First-principles data

amorphous 2:3:1 indium-gallium-zinc oxide, O atom (bonded to 3 Ga and 1 Zn at 1.87 to 2.29 Å), pristine, quenched model 7
functional: HSE06 on r2SCAN geometries
remark: such values missed their lab check; a learned potential made the glass
quadrupole coupling C_Q of ¹⁷O: 2.51 MHz

a single Co adatom at a close-packed step of Rh(100)
functional: r2SCAN+rVV10
remark: the program warned about an electronic state; the slab's magnetism may be an artefact
energy at the step's foot relative to the terrace: -0.320 eV

decomposition of chemisorbed or physisorbed CH3C(CH)CH3 to surface-bound CH3C(C)CH3 and H on Al/Ru-terminated RuAl(110)
functional: r2SCAN+rVV10//rev-vdW-DF2
remark: the same calculation in rev-vdW-DF2 missed its lab check; the slab's lower magnetic state isn't used
activation barrier from the adsorbed reactant: 0.25 eV

clean TiN(100) surface, C atom (bonded to 3 H and C) of intact adsorbed RuCpEt(CO)2, areal coverage of 0.86 per square nanometer
functional: RPBE ΔSCF on r2SCAN+rVV10 geometries
remark: not checked against measurements; the hole is probably overscreened in this small cell
core-level C 1s binding-energy shift (relative to C bonded to 3 H and C in gaseous RuCpEt(CO)2, after adding the adsorbate-free surface's work function): -1.95 eV

wurtzite beryllium oxide (P6_3mc), (Va_Be–Va_Be) defect complex, energetically preferred configuration in each charge state
functional: HSEsol
remark: not checked against measurements
lowest principal value of the elastic dipole (positive if it expands the crystal) (charge 0): 0.4 eV
middle principal value of the elastic dipole (positive if it expands the crystal) (charge 0): 6.7 eV
highest principal value of the elastic dipole (positive if it expands the crystal) (charge 0): 11.1 eV

amorphous indium zinc oxide with an atomic In:Zn ratio of 1:5, Zn atom (with a share of the trapped electrons; neighbours O at 1.95, 1.95 and 2.25 Å; nearest metal Zn at 2.35 Å; 2.14 Å from the defect) at an O vacancy holding one H (charge -1; as H on metal; the missing O was bonded to 1 In and 3 Zn; nearest metals Zn at 1.9 Å, Zn at 2.0 Å, Zn at 2.1 Å, In at 2.6 Å and Zn at 3.1 Å)
functional: LAK ΔSCF on r2SCAN geometries
remark: not checked against measurements; a learned potential made the glass; metals trap two of the electrons, and in HSE06 such forms are almost never as stable as charge +1; without the cell's charged background, about 0.2 eV higher per unit of positive charge
core-level Zn 2p binding-energy shift (relative to its element's mean in the defect-free film): 0.24 eV

α-aluminum oxide (R-3c), (Va_O–La_Al) defect complex, charge -1, spin 1/2, about C1 symmetry, nucleus: O with 4 Al at 1.86 to 2.06 Å, 2.9 Å from the atom with the most spin
functional: HSE06 hybrid DFT
net p spin on the atom (in its PAW sphere): 0.011 electrons

Al1 C1 Ti2 (P6_3/mmc), cadmium diffusion by exchange with a vacancy, Al-site substitutional–vacancy pair, vacancy also on the Al site
functional: PBEsol on r2SCAN geometries
remark: not checked against measurements; activation energies built on it missed their lab check
migration barrier (within the (001) plane): 0.84 eV
top of the highest hop in which the guest moves (above the lowest guest-vacancy pair): 0.57 eV